Task: estimate the r2SCAN+rVV10 result for Ti2N(210) on body-centered cubic W(110), lattice match 2.
Answer: ideal work of separation (W_sep) 4.42 J/m^2, shortest interfacial contact distance 2.20 angstrom and work function of Ti2N minus that of W -1.06 eV

Task: estimate the r2SCAN+rVV10 result for Au(111) on ZnP2(001) (remark: this method failed a lab check: work of separation).
Answer: ideal work of separation (W_sep) 1.19 J/m^2

Task: estimate the r2SCAN+rVV10 result for Fm-3m Ag(111) on P42/mnm MoO2(101).
Answer: ideal work of separation (W_sep) 1.33 J/m^2 and shortest interfacial contact distance 2.46 angstrom

Q: What does r2SCAN+rVV10 give for Na3As(0001) on Ba3P2O8(0001)?
A: The ideal work of separation (W_sep) is 0.684 J/m^2, the shortest interfacial contact distance is 2.26 angstrom and the interface dipole Δ is 1.45 eV.

Task: estimate the r2SCAN+rVV10 result for TiS3(101) on In2O3(100), lattice match 2.
Answer: ideal work of separation (W_sep) 0.785 J/m^2, shortest interfacial contact distance 1.94 angstrom and interface dipole Δ -0.548 eV

Q: What does r2SCAN+rVV10 give for MgPdF6(01-12) on FeP2(010)?
A: The ideal work of separation (W_sep) is 2.25 J/m^2, the shortest interfacial contact distance is 1.57 angstrom and the interface dipole Δ is 2.09 eV.

Task: estimate the r2SCAN+rVV10 result for TbAsO4(100) on SnO2(110).
Answer: ideal work of separation (W_sep) 0.888 J/m^2, shortest interfacial contact distance 2.13 angstrom and interface dipole Δ -0.389 eV

Q: What does r2SCAN+rVV10 give for InSbS3(001) on Sr3Ti2O7(001)?
A: The ideal work of separation (W_sep) is 0.457 J/m^2, the shortest interfacial contact distance is 2.02 angstrom and the interface dipole Δ is 2.80 eV.